Simulation summary

Calculations on a neutral Rh vacancy in RuRhAl2 (space group Fm-3m) (32-atom cell) with hybrid DFT (HSE06) yield a density of states N(E) averaged over approximately EF ± 0.4 eV of 0.273 states/eV per atom.

Calculations on a neutral vacant Cs site in orthorhombic CsRbC2 (space group Pnma) (simulation box of 32 atoms) with r2SCAN+D3(BJ)-ATM yield a M_tot per cell of 1 μB and a largest atomic spin magnetic moment of 0.039 μB.

With DFT (r2SCAN), we obtain for a (010) slab of orthorhombic V3Mo (space group Cmcm) (16.8-Å-thick slab) a surface energy γ of 2.75 J m⁻².

Calculations on the (11-20) surface of NaLiBe2P2 (space group P-3m1) (5.5 Å film) with PBEsol+D3(BJ) yield a calculated E_gap of 1.48 eV.

With DFT (r2SCAN), we obtain for Ni incorporated on the Au sublattice in tetragonal Pd2Au2Bi (space group P4/mbm) (1 out of 12) (remark: doubtful) a M_tot per cell of 1.207 μB and a largest atomic spin magnetic moment of 1.086 μB.

With r2SCAN+rVV10, we obtain for a neutral vacant Bi site in rhombohedral Bi2FeAlO6 (space group R-3) (simulation box of 40 atoms) (remark: not the ground state) a calculated largest spacing between adjacent energy levels near the Fermi level of 0.742 eV and a calculated ε(lowest unoccupied) − ε(highest occupied) of 0.000 eV.

Calculations on Mn incorporated on the Ca sublattice in post-titanite CaGe2O5 (1 out of 4) with DFT (r2SCAN) yield a calculated largest spacing between adjacent energy levels near the Fermi level of 2.292 eV and a calculated ε(lowest unoccupied) − ε(highest occupied) of 2.292 eV.

Calculations on MgCu2SiS3Se (space group Cm) with HSEsol yield a calculated largest spacing between adjacent energy levels near the Fermi level of 2.711 eV and a calculated ε(lowest unoccupied) − ε(highest occupied) of 2.711 eV.

Calculations on a (11-20) slab of trigonal Li2UN2 (space group P-3m1) (3.4-Å-thick slab) with HSEsol yield a total magnetic moment per atom of 0.40 μB/atom.

Calculations on Au substituting for Cu in TiCuAl (space group I4mm) (1 in 9) with DFT-PBEsol yield a density of states N(E) averaged over approximately EF ± 0.4 eV of 0.700 states/eV per atom.

With hybrid DFT (HSE06), we obtain for monoclinic Ta2V2GaGe (space group C2/m) a calculated E_gap of 0.00 eV.

Calculations on the (001) surface of Sc2Zr3Ni2 (space group C2/m) (15.0 Å film) with HISS yield a density of states N(E) averaged over approximately EF ± 0.2 eV of 0.618 states/eV per atom.